tetragonal LiVPt6 (P4/mmm, no. 123)
functional: r2SCAN meta-GGA
magnetic moment per atom: 0.00 μB per atom

Mn22GeC6 (P-1)
functional: r2SCAN meta-GGA
magnetic moment per atom: 0.00 μB per atom

TlAgBiCl6 (C2)
functional: r2SCAN+rVV10
magnetic moment per atom: 0.00 μB per atom

trigonal RbNpAu2Sb2 (P-3m1, no. 164)
functional: r2SCAN+rVV10
magnetic moment per atom: 0.68 μB per atom

Tl3Ce3HfS8 (R-3m)
functional: r2SCAN+rVV10
magnetic moment per atom: 0.00 μB per atom

tetragonal CrTiNbO6 (P42nm, no. 102)
functional: r2SCAN+U
magnetic moment per atom: 0.00 μB per atom

Ba2CaRhO6 (Fm-3m)
functional: r2SCAN meta-GGA
magnetic moment per atom: 0.00 μB per atom

orthorhombic Rb3K4O4 (Amm2, no. 38)
functional: r2SCAN meta-GGA
magnetic moment per atom: 0.09 μB per atom